Simulation summary

Task: estimate the WC result for a free-standing 2D crystal of Nb3SnSe2S6.
Answer: electron work function 5.40 eV

Task: estimate the r2SCAN meta-GGA result for the (110) surface of fluorite-type LaH2 (Fm-3m) (5.9 Å film).
Answer: electron work function 1.62 eV

Q: What does DFT (PBE) give for a free-standing 2D crystal of BC8 (closely spaced impurity pair) (remark: doubtful)?
A: The electron work function is 5.06 eV.

When In (I4/mmm) is measured, the work function is 4.09 eV (polycrystal, photoelectric effect).
Q: What does DFT (PBEsol) give for the (100) surface of In (I4/mmm) (13.4 Å film)?
A: The electron work function is 3.99 eV.

Task: estimate the DFT-LDA result for a VSiC2(11-20) slab (P3m1, #156) (6.2 Å slab).
Answer: electron work function 4.63 eV

Task: estimate the DFT (PBE) result for a silver aluminum telluride(11-20) slab (R-3m, #166) (6.1 Å slab).
Answer: electron work function 4.45 eV

Task: estimate the DFT (PBEsol) result for the (100) surface of ZrGa3 (I4/mmm) (5.9 Å film).
Answer: electron work function 4.16 eV

In experiments on SiC (phase not stated), the work function is 3.5 eV (effective Richardson value, thermionic emission).
Q: What does PBE+rVV10L give for a silicon carbide(10-10) slab (P63/mmc, #194) (9.9 Å slab)?
A: The electron work function is 6.06 eV.

Q: What does DFT-LDA give for the (110) surface of B2 MgAu (Pm-3m) (6.9 Å film)?
A: The electron work function is 4.07 eV.

In the lab, NiSi (Pnma) shows a work function of 4.82 eV.
Q: What does DFT (PBEsol) give for a MnP-type nickel monosilicide(001) slab (5.6 Å slab)?
A: The electron work function is 4.37 eV.

Q: What does r2SCAN meta-GGA give for the (001) surface of SrAg2Hg (Cmcm) (3.8 Å film)?
A: The electron work function is 4.06 eV.

Task: estimate the DFT (PBEsol) result for an IrPdGe(100) slab (P4/nmm, #129) (9.6 Å slab).
Answer: electron work function 5.01 eV

In experiments on TaN (phase not stated), the work function is 4.3 eV (film, approximate, gate metal).
Q: What does DFT (PBE) give for the (11-20) surface of θ-TaN (P-6m2) (10.2 Å film)?
A: The electron work function is 4.42 eV.

Task: estimate the r2SCAN meta-GGA result for the (100) surface of HfCoNiSi2 (I-4m2) (5.5 Å film) (remark: doubtful: the cell's symmetry or starting geometry may have kept it from a lower structure).
Answer: electron work function 4.63 eV

Q: What does r2SCAN meta-GGA give for a MnP-type chromium phosphide(100) slab (Pnma, #62) (5.3 Å slab) (remark: doubtful)?
A: The electron work function is 5.04 eV.

Q: What does DFT (PBE) give for a neutral Te vacancy (site 3 of 6) in a sheet of ScInSb2Te6 (20-atom cell) (remark: doubtful)?
A: The electron work function is 4.29 eV.